1. PdTiSc2 (P4/mmm, tetragonal): r²SCAN ρ 5.269 g/cm3, mean nearest-neighbour (NN) spacing 2.885 Å, lattice parameter a 3.289 Å, lattice parameter c 7.114 Å, mean bond length between the Ti site and its 14 nearest neighbours 3.174 Å
2. Fe17Lu2 (R-3m, rhombohedral): PBEsol ρ 9.319 g/cm3, mean nearest-neighbour (NN) spacing 2.405 Å, lattice parameter a 8.144 Å, lattice parameter c 12.09 Å, mean bond length between the Lu site and its 19 nearest neighbours 3.005 Å; vs measured: Fe17Lu2 (Th2Ni17 type, P63/mmc): density = 8.535 g/cm³ (X-ray density)
3. AlS2 (P-1): HSE06+D3 ρ 2.162 g/cm3, mean nearest-neighbour (NN) spacing 2.192 Å, lattice parameter a 3.657 Å, b 5.411 Å, lattice parameter c 7.358 Å, mean bond length between the Al site and its 4 nearest neighbours 2.273 Å
4. HgMnI2 (C2/m, monoclinic): PBEsol ρ 6.389 g/cm3, mean nearest-neighbour (NN) spacing 3.095 Å, lattice parameter a 19.11 Å, b 4.003 Å, lattice parameter c 6.973 Å, β angle of the conventional unit cell 97.00 deg
5. Bi2TaSbO8 (P2/c): r²SCAN ρ 7.425 g/cm3, mean nearest-neighbour (NN) spacing 1.952 Å, lattice parameter a 6.274 Å, b 10.54 Å, lattice parameter c 6.276 Å, β angle of the conventional unit cell 113.9 deg
6. CoHf6S2 (P-62m, hexagonal): r²SCAN ρ 12.52 g/cm3, mean nearest-neighbour (NN) spacing 2.661 Å, lattice parameter a 7.253 Å, lattice parameter c 3.476 Å, mean bond length between the S site and its 9 nearest neighbours 2.785 Å
7. Sn2Cd2STe3 (P4/mmm, tetragonal): r²SCAN ρ 6.441 g/cm3, mean nearest-neighbour (NN) spacing 2.952 Å, lattice parameter a 4.281 Å, lattice parameter c 12.34 Å, mean bond length between the Cd site and its 6 nearest neighbours 3.053 Å
8. Cu3BrI2 (Imm2, orthorhombic): PBEsol ρ 5.865 g/cm3, mean nearest-neighbour (NN) spacing 2.487 Å, lattice parameter a 4.136 Å, b 12.38 Å, lattice parameter c 5.797 Å, mean bond length between the Cu site and its 4 nearest neighbours 2.525 Å
9. body-centered cubic Pd: PBEsol ρ 12.02 g/cm3, mean nearest-neighbour (NN) spacing 2.673 Å, lattice parameter a 3.087 Å, mean bond length between the Pd site and its 8 nearest neighbours 2.673 Å; vs measured: Pd (Fm-3m): density = 12 g/cm³ (at STP)
10. MgS2 (Pa-3, cubic): PBEsol ρ 2.635 g/cm3, mean nearest-neighbour (NN) spacing 2.250 Å, lattice parameter a 6.063 Å, mean bond length between the S site and its 4 nearest neighbours 2.453 Å
11. Cu4Al3 (I4/mmm, tetragonal): r²SCAN ρ 6.213 g/cm3, mean nearest-neighbour (NN) spacing 2.518 Å, lattice parameter a 3.101 Å, lattice parameter c 18.63 Å, mean first-shell distance ⟨R⟩ for the Al site 2.711 Å; vs measured: Cu4Al3 (ζ): density = 5.6 g/cm³
12. Re2NbS2Se4 (P3m1, trigonal): r2SCAN+D3(BJ) ρ 7.544 g/cm3, mean nearest-neighbour (NN) spacing 2.494 Å, lattice parameter a 3.376 Å, lattice parameter c 18.85 Å, mean bond length between the Re site and its 6 nearest neighbours 2.502 Å
13. Sn3Au12Sb (Fmm2, orthorhombic): PBEsol ρ 15.91 g/cm3, mean nearest-neighbour (NN) spacing 2.915 Å, lattice parameter a 9.837 Å, b 11.78 Å, lattice parameter c 10.23 Å, mean bond length between the Au site and its 12 nearest neighbours 2.969 Å
14. FeCsF6 (R-3m, rhombohedral): r²SCAN ρ 3.704 g/cm3, lattice parameter a 7.780 Å, lattice parameter c 7.769 Å
15. Cr3W3C2N4 (P3m1, trigonal): r²SCAN ρ 11.30 g/cm3, mean nearest-neighbour (NN) spacing 2.097 Å, lattice parameter a 2.906 Å, lattice parameter c 15.82 Å, mean bond length between the W site and its 6 nearest neighbours 2.191 Å
16. GaInAg4B2S8 (C2, monoclinic): HSE06 ρ 4.749 g/cm3, mean nearest-neighbour (NN) spacing 2.146 Å, lattice parameter a 7.972 Å, b 9.825 Å, lattice parameter c 7.983 Å, β angle of the conventional unit cell 90.01 deg
17. quartz (SiO2) (P3221, trigonal): PBEsol ρ 2.578 g/cm3, mean nearest-neighbour (NN) spacing 1.621 Å, lattice parameter a 4.958 Å, lattice parameter c 5.453 Å, shortest Si–X distance (X any atom) 1.621 Å; vs measured: density = 2.65 g/cm³ (β-quartz (low-temperature, trigonal), 298 K), a = 4.9, c = 5.4 Å (quartz, single crystal)
18. CdAu2GeS4 (Pmn21, orthorhombic): r²SCAN ρ 6.284 g/cm3, mean nearest-neighbour (NN) spacing 2.298 Å, lattice parameter a 7.870 Å, b 7.210 Å, lattice parameter c 6.587 Å, mean bond length between the Cd site and its 4 nearest neighbours 2.636 Å
19. ReRh3As4 (Pm, monoclinic): r²SCAN ρ 10.53 g/cm3, mean nearest-neighbour (NN) spacing 2.447 Å, lattice parameter a 5.685 Å, b 3.527 Å, lattice parameter c 6.252 Å, β angle of the conventional unit cell 90.65 deg
20. CuMnHf4 (P4/mmm, tetragonal): PBEsol ρ 13.02 g/cm3, mean nearest-neighbour (NN) spacing 2.758 Å, lattice parameter a 3.155 Å, lattice parameter c 10.67 Å, mean first-shell distance ⟨R⟩ for the Hf site 3.032 Å
21. SnPtHf6 (P3, trigonal): r²SCAN ρ 14.07 g/cm3, mean nearest-neighbour (NN) spacing 2.793 Å, lattice parameter a 7.739 Å, lattice parameter c 9.449 Å
22. W2InCuS8 (C2/c, monoclinic): PBEsol ρ 5.171 g/cm3, mean nearest-neighbour (NN) spacing 2.287 Å, lattice parameter a 11.48 Å, b 15.58 Å, lattice parameter c 5.857 Å, β angle of the conventional unit cell 100.2 deg
23. CsGa6 (Pm-3m): r²SCAN ρ 4.229 g/cm3, mean nearest-neighbour (NN) spacing 2.649 Å, lattice parameter a 6.004 Å, mean bond length between the Cs site and its 24 nearest neighbours 4.406 Å
24. NpSe (Fm-3m, cubic): PBEsol ρ 11.52 g/cm3, mean nearest-neighbour (NN) spacing 2.835 Å, lattice parameter a 5.669 Å, mean bond length between the Se site and its 6 nearest neighbours 2.835 Å; vs measured: a = 5.805 Å (NaCl type, 298 K)